* GaBiIn2S6 [Cm]: HISS+SOC (remark: doubtful: it includes the strain energy of another functional's geometry) mixing energy relative to BiInS₃ and GaInS₃ in the Cmc21 structure 93.76 meV/atom